Q: What does r2SCAN give for intermetallic V3Mn (space group R-3m)?
A: The resistivity times mean free path along worst axis is 13.4 ×10⁻¹⁶ Ω m².

Q: What does r2SCAN+rVV10 give for the sodium uranium neptunium sulfide NaUNpS4 (space group Imma)?
A: The mean Bader charge (Na) is 0.87 e, the mean Bader charge (U) is 2.12 e, the mean Bader charge (Np) is 1.92 e and the mean Bader charge (S) is -1.23 e.

Task: estimate the r2SCAN result for LiScSeS (space group R3m).
Answer: electron density of states mass 1.7 m_e, effective density of conduction states at 300 K 5.4e+19 per cm³, distance to the next conduction band 1.70 eV, hole mass 0.62 m_e, hole density of states mass 1.6 m_e and effective density of valence states at 300 K 5e+19 per cm³

Task: estimate the r2SCAN+rVV10 result for Rb4CeDy3S8 (space group R-3m).
Answer: other spins edge below the valence band top 1.99 eV and other spins edge above the conduction band bottom 0.04 eV

Task: estimate the r2SCAN+U+rVV10 result for the iron uranium bromide FeUBr6 (space group C2/m).
Answer: hole mass (at 15° from [101]) 26 m_e and hole mass (at 15° from [10−1]) 26 m_e

Task: estimate the r2SCAN result for intermetallic Zr2PtAl (space group Amm2).
Answer: reflectance (450 nm) 48 %, reflectance (550 nm) 48 %, reflectance (633 nm) 58 % and reflectance (650 nm) 58 %

Q: What does r2SCAN give for Ba3SrPd8 (space group R3m)?
A: The bulk modulus is 83 GPa.

Q: What does r2SCAN give for La2MgGa3Al4 (space group P-4m2)?
A: The absorption of a small sphere in water (400 to 700 nm) is 11 μm²/μm³ and the absorption of a small sphere in water (700 to 1350 nm) is 4.7 μm²/μm³.